Calculated properties

With WC, we obtain for Mn2FeAl [Fm-3m] (remark: not the ground state) a magnetization M of 1.7 Bohr magnetons per atom. With rVV10, we obtain for a sheet of MnNiSTe [R3m] (1 layer) a magnetization M of 0.8 Bohr magnetons per atom. With r²SCAN, we obtain for a MnBSi(0 1 0) slab [P2_1/m] (7.1 Å film) (remark: doubtful) a magnetization M of 0.2 Bohr magnetons per atom. Calculations on HgIrCl6 [C2] with vdW-DF-cx yield a magnetization M of 0.0 Bohr magnetons per atom. With HSE, we obtain for PdNiF6 [R-3] a magnetization M of 0.2 Bohr magnetons per atom. In the lab, it shows a saturation moment per atom of 0.177 μB (LiSbF6 type, 4.2 K, magnetization vs 1/H). With r²SCAN, we obtain for CoPd3Ni3 [Imm2] a magnetization M of 0.8 Bohr magnetons per atom. Calculations on an A-type Pu2O3(10-11) slab (8.5 Å film) with GGA-PBEsol yield a magnetization M of 2.0 Bohr magnetons per atom. Calculations on a Ca2MnBiO6(0 1 0) slab [C2/m] (5.6 Å film) with DFT-LDA (remark: not the ground state) yield a magnetization M of 0.2 Bohr magnetons per atom. Calculations on Ru2CoNi [P-6m2] with OFR2 yield a magnetization M of 0.2 Bohr magnetons per atom. Calculations on a MnPd8(1 1 0) slab [I4/mmm] (11.6 Å film) with mBEEF yield a magnetization M of 0.8 Bohr magnetons per atom. Calculations on Co5GaC2 [Immm] with GGA-PBEsol (remark: not the ground state) yield a magnetization M of 0.1 Bohr magnetons per atom. With PBEsol+SOC, we obtain for a thin film exposing the (0001) face of CoNi2 (about 12 Å thick ({111} on the underlying cubic axes), with Pt for the outermost Ni) a magnetization M of 0.9 Bohr magnetons per atom. With GGA-PBEsol, we obtain for Mn4Co6SiGe [Amm2] a magnetization M of 1.5 Bohr magnetons per atom. Calculations on Co8Si3Ge [Pm] with r²SCAN yield a magnetization M of 0.5 Bohr magnetons per atom. Calculations on a two-dimensional (2D) nanosheet of TiCr3Te8 [R-3m] (2 layers) with HSE yield a magnetization M of 0.6 Bohr magnetons per atom. With HSE03, we obtain for a WCoPt2(1 0 0) slab [I4/mmm] (5.7 Å film) a magnetization M of 0.5 Bohr magnetons per atom. Calculations on a perovskite GdNiO3(1 0 0) slab [Pnma] (10.9 Å film) with HSE yield a magnetization M of 1.6 Bohr magnetons per atom. Calculations on Cs2NaUCl6 [Fm-3m] with r²SCAN yield a magnetization M of 0.3 Bohr magnetons per atom. With r²SCAN, we obtain for V2Ni3 [Cmcm] a magnetization M of 0.4 Bohr magnetons per atom. With r²SCAN+rVV10, we obtain for CoCrO4 [Cmcm] a magnetization M of 0.5 Bohr magnetons per atom. With HSE, we obtain for CoPt4Cu5 [P-1] a magnetization M of 0.3 Bohr magnetons per atom. With HSE, we obtain for NbV3As4Te4 [C2] a magnetization M of 0.3 Bohr magnetons per atom. With r²SCAN, we obtain for IrPt4Ni5 [P4/mmm] a magnetization M of 0.7 Bohr magnetons per atom. With GGA-PBEsol, we obtain for a Ce2Br5(0 0 1) slab [P2_1/m] (13.4 Å film) a magnetization M of 0.4 Bohr magnetons per atom. Calculations on a BaLaFeO4(1 0 0) slab [I4mm] (5.6 Å film) with r²SCAN yield a magnetization M of 0.7 Bohr magnetons per atom. Calculations on an Y3Fe4Ga4(0 0 1) slab [I-43m] (7.3 Å film) with HSE12 yield a magnetization M of 1.0 Bohr magnetons per atom. Calculations on the (0001) surface of VSn2 [P6222] (9.7 Å film) with HSE yield a magnetization M of 0.8 Bohr magnetons per atom. Calculations on FePd4 [I4/m] with r²SCAN+rVV10 yield a magnetization M of 0.9 Bohr magnetons per atom. With PBEsol+SOC, we obtain for BaCuCrTe3 [P2_1/m] a magnetization M of 0.5 Bohr magnetons per atom. With r²SCAN, we obtain for VMnCo2 [Fm-3m] a magnetization M of 1.5 Bohr magnetons per atom. Calculations on TiCo3Al2 [P4/mmm] with GGA-PBEsol yield a magnetization M of 0.1 Bohr magnetons per atom. With WC, we obtain for a Rb2CoO3(1 1 0) slab [Cmce] (7.8 Å film) (remark: not the ground state) a magnetization M of 0.5 Bohr magnetons per atom.